Computed values

1. BN (Fmm2), -1.2% biaxial strain in the (010) plane: optB88-vdW lowest optical phonon at the zone centre (negative if imaginary) 705.1 cm⁻¹